Compound  Space group  Theory  Remark  ΔH_f [eV atom⁻¹]
Se3Sn4Te  #166  TPSS  doubtful: it includes the strain energy of another functional's geometry  -0.44
Cu2HgSnS4  I-42m  WC  -  -0.36